Q: What does DFT (PBEsol) give for Eu₂Pd₂Al (Fdd2)?
A: The density of states within about 0.2 eV of the Fermi level is 1.903 states/eV per atom, the spin polarisation near the Fermi level is 72.33 % and the largest spin moment on one atom is 6.535 μB.